Compound & Symmetry & System & Theory & Remark & Result \\
\hline
Sr2Ni3 & Immm & - & PBEsol & without LO-TO splitting & highest phonon wavenumber at q = 0 (without LO–TO splitting) 232 cm-1 \\
La$_{2}$Pd$_{3}$ZnGe$_{4}$ & No. 21 & indium substituting for germanium (site 2 of 3), site fraction 1/12 & SOGGA11 & - & electronic density of states near the Fermi level (within about 0.4 eV) 0.415 states/eV per atom \\